First-principles data

- O3-LiCoO2: DFT-PBEsol lattice constant a 2.815 Å, lattice constant c 13.80 Å, density 5.148 g/cm³, mean distance to the nearest neighbour 1.951 Å, shortest distance from Co to another atom 1.908 Å; vs experiment: a = 2.816, c = 14.05 Å (layered α-NaFeO2 type (HT), powder, hydrothermally synthesised, XRD), density 5.05 g/cm³ (layered rhombohedral)
- Sb2S3 in R-3m, (0001) biaxial strain, ε = -0.5%: PBE+D3(BJ) lattice constant a 3.863 Å, lattice constant c 27.30 Å, density 4.796 g/cm³, mean distance to the nearest neighbour 2.702 Å, shortest distance from S to its first shell of neighbours 2.661 Å, longest distance from S to its first shell of neighbours 2.868 Å; vs experiment: unstrained Sb2S3 (black, Pnma): density 4.64 g/cm³ (298 K)
- Tl4MnInF9 in Pmc2_1: PBE+U lattice constant a 7.168 Å, lattice constant b 10.94 Å, lattice constant c 7.089 Å
- Hf4Mo2BN in P-3m1: DFT-PBE lattice constant a 3.194 Å, lattice constant c 14.53 Å, density 12.03 g/cm³, mean distance to the nearest neighbour 2.461 Å, shortest distance from B to its first shell of neighbours 2.357 Å, longest distance from B to its first shell of neighbours 2.357 Å
- Ga2AlN3 in P-3m1, external pressure of 8 GPa: DFT-r2SCAN lattice constant a 2.915 Å, lattice constant c 7.146 Å, density 6.584 g/cm³, mean distance to the nearest neighbour 2.051 Å, mean distance from the Ga site to its 6 nearest neighbours 2.080 Å
- TbNi3Al9 in R32: DFT-PBE lattice constant a 7.288 Å, lattice constant c 27.45 Å
- 2H-SiGe: DFT-PBEsol lattice constant a 3.900 Å, lattice constant c 6.440 Å, density 3.943 g/cm³, mean distance to the nearest neighbour 2.393 Å, shortest distance from Ge to its first shell of neighbours 2.393 Å, longest distance from Ge to its first shell of neighbours 2.410 Å
- Zr2WMoS8 in P3m1: PBE+D3(BJ) lattice constant a 3.333 Å, lattice constant c 24.13 Å, density 5.140 g/cm³, mean distance to the nearest neighbour 2.484 Å, shortest distance from Zr to its first shell of neighbours 2.519 Å, longest distance from Zr to its first shell of neighbours 2.527 Å
- InGa2P3 in Imm2, (001) biaxial strain, ε = -2%: DFT-PBEsol lattice constant a 3.858 Å, lattice constant b 11.59 Å, lattice constant c 5.701 Å, density 4.522 g/cm³, mean distance to the nearest neighbour 2.365 Å, shortest distance from Ga to its first shell of neighbours 2.334 Å
- In2PBr in Pmn2_1, under uniaxial strain of +3% in the [100] direction: PBE+D3(BJ) lattice constant a 3.973 Å, lattice constant b 11.16 Å, lattice constant c 5.392 Å, density 4.729 g/cm³, mean distance to the nearest neighbour 2.670 Å, shortest distance from Br to its first shell of neighbours 2.775 Å
- CuPt-type Ga2AsSb: DFT-PBE lattice constant a 4.235 Å, lattice constant c 20.75 Å, density 5.195 g/cm³, mean distance to the nearest neighbour 2.542 Å
- ferroelectric orthorhombic HfO2, (001) biaxial strain, ε = -1.5%: DFT-PBE lattice constant a 5.189 Å, lattice constant b 4.972 Å, lattice constant c 5.126 Å, density 10.57 g/cm³, mean distance to the nearest neighbour 2.057 Å, shortest distance from O to its first shell of neighbours 2.026 Å; vs experiment: unstrained HfO2 (tetragonal, P42/nmc): density 10.01 g/cm³ (theoretical density)
- In2SeS in R3m, external pressure of 4 GPa: PBE+D3(BJ) lattice constant a 3.848 Å, lattice constant c 23.35 Å, density 5.668 g/cm³, mean distance to the nearest neighbour 2.554 Å, shortest distance from S to its first shell of neighbours 2.512 Å, longest distance from S to its first shell of neighbours 2.512 Å
- HfZrO4 in P-4m2, under uniaxial strain of +1.6% in the [110] direction: DFT-PBE lattice constant a 3.627 Å, lattice constant c 5.244 Å, density 8.033 g/cm³, mean distance to the nearest neighbour 2.077 Å, shortest distance from O to its first shell of neighbours 2.072 Å, longest distance from O to its first shell of neighbours 2.082 Å
- Ti3Nb2CN4 in R3m: DFT-PBEsol lattice constant a 3.017 Å, lattice constant c 37.70 Å, density 6.662 g/cm³, mean distance to the nearest neighbour 2.136 Å, shortest distance from N to its first shell of neighbours 2.096 Å, longest distance from N to its first shell of neighbours 2.194 Å
- TaSiC2 in Pm, under uniaxial strain of -1.5% in the [001] direction: DFT-r2SCAN lattice constant a 5.705 Å, lattice constant b 3.219 Å, lattice constant c 13.29 Å, density 7.932 g/cm³, mean distance to the nearest neighbour 1.936 Å, shortest distance from Ta to its first shell of neighbours 2.018 Å
- Hf5NbC3N3 in P3m1, (0001) biaxial strain, ε = -0.5%: DFT-PBE lattice constant a 3.217 Å, lattice constant c 15.87 Å, density 12.41 g/cm³, mean distance to the nearest neighbour 2.271 Å, shortest distance from N to its first shell of neighbours 2.277 Å, longest distance from N to its first shell of neighbours 2.308 Å
- SnGe3Br8 in P-6m2, (0001) biaxial strain, ε = -4.5%: rev-vdW-DF2 lattice constant a 3.746 Å, lattice constant c 29.85 Å, density 4.466 g/cm³, mean distance to the nearest neighbour 2.863 Å, shortest distance from Sn to its first shell of neighbours 2.968 Å, longest distance from Sn to its first shell of neighbours 2.968 Å
- Ni2AgSn in Fm-3m, (111) biaxial strain, ε = +1.6%: DFT-PBE lattice constant a 6.236 Å, density 9.428 g/cm³, mean distance to the nearest neighbour 2.644 Å, shortest distance from Sn to its first shell of neighbours 2.636 Å, longest distance from Sn to its first shell of neighbours 2.721 Å, strain normal to the (111) plane -1.120 %
- TiNbVN3 in Imm2, (100) biaxial strain, ε = +3%: DFT (LDA) lattice constant a 2.896 Å, lattice constant b 4.338 Å, lattice constant c 9.225 Å, density 6.698 g/cm³, mean distance to the nearest neighbour 2.078 Å, shortest distance from Ti to its first shell of neighbours 2.039 Å
- Cd5SSe2Te2 in R3m, -0.5% uniaxial strain along [0001]: DFT-PBE lattice constant a 4.472 Å, lattice constant c 54.47 Å, density 5.319 g/cm³, mean distance to the nearest neighbour 2.686 Å, shortest distance from Se to its first shell of neighbours 2.672 Å, longest distance from Se to its first shell of neighbours 2.714 Å
- SrFeNO2 in P4/mmm, (001) biaxial strain, ε = +1%: DFT-PBE lattice constant a 4.037 Å, lattice constant c 3.575 Å, density 5.401 g/cm³, mean distance to the nearest neighbour 2.062 Å, shortest distance from N to its first shell of neighbours 1.788 Å, longest distance from N to its first shell of neighbours 1.788 Å
- EuZnSi2 in I41/amd: PBE+U lattice constant a 4.191 Å, lattice constant c 36.07 Å
- Ga-II in I-43d, under uniaxial strain of -0.8% in the [111] direction: DFT-r2SCAN lattice constant a 5.977 Å, density 6.506 g/cm³, mean distance to the nearest neighbour 2.785 Å, shortest distance from Ga to its first shell of neighbours 2.785 Å, longest distance from Ga to its first shell of neighbours 2.805 Å, mean transverse strain 0.351 %; vs experiment: unstrained Ga (orthorhombic, Cmce): density 5.904 g/cm³
- TaW2MoS8 in P3m1, under uniaxial strain of +3% in the [1-100] direction: r2SCAN+D3(BJ) lattice constant a 3.275 Å, lattice constant c 24.53 Å, density 6.694 g/cm³, mean distance to the nearest neighbour 2.418 Å, shortest distance from S to its first shell of neighbours 2.408 Å, longest distance from S to its first shell of neighbours 2.464 Å
- Gd5Ga2Al in I4/mcm: PBE+U lattice constant a 12.03 Å, lattice constant c 5.840 Å
- Ag2ZnGeS4 in I-4, (001) biaxial strain, ε = -1.5%: DFT (LDA) lattice constant a 5.477 Å, lattice constant c 10.65 Å, density 5.007 g/cm³, mean distance to the nearest neighbour 2.293 Å, shortest distance from Ag to its first shell of neighbours 2.443 Å, longest distance from Ag to its first shell of neighbours 2.458 Å; vs experiment: unstrained Ag2ZnGeS4 (tetragonal): density 4.6799 g/cm³ (calculated from X-ray cell)
- Bi4N3F3 in C2/m: DFT-PBEsol lattice constant a 12.47 Å, lattice constant b 3.640 Å, lattice constant c 9.074 Å, density 9.313 g/cm³, mean distance to the nearest neighbour 2.316 Å, β of the conventional cell 125.9 °
- Ga6As3PSb2 in P1, (001) biaxial strain, ε = +1.5%: DFT-PBEsol lattice constant a 7.172 Å, lattice constant b 7.172 Å, lattice constant c 7.037 Å, density 5.168 g/cm³, mean distance to the nearest neighbour 2.463 Å, shortest distance from As to its first shell of neighbours 2.464 Å
- Pt2NiAg2Cu7 in Pmm2, +1% biaxial strain in the (001) plane: DFT (LDA) lattice constant a 3.683 Å, lattice constant b 3.722 Å, lattice constant c 10.90 Å, density 12.33 g/cm³, mean distance to the nearest neighbour 2.554 Å, shortest distance from Pt to its first shell of neighbours 2.540 Å
- Eu2SeTe in R-3m, (0001) biaxial strain, ε = -0.8%: DFT-PBE lattice constant a 4.415 Å, lattice constant c 22.06 Å, density 6.830 g/cm³, mean distance to the nearest neighbour 3.108 Å, shortest distance from Te to its first shell of neighbours 3.218 Å, longest distance from Te to its first shell of neighbours 3.218 Å
- CsTlCl3 in Fm-3m: DFT-r2SCAN lattice constant a 11.16 Å, density 4.240 g/cm³, mean distance to the nearest neighbour 2.912 Å, shortest distance from Cs to its first shell of neighbours 3.950 Å, longest distance from Cs to its first shell of neighbours 3.950 Å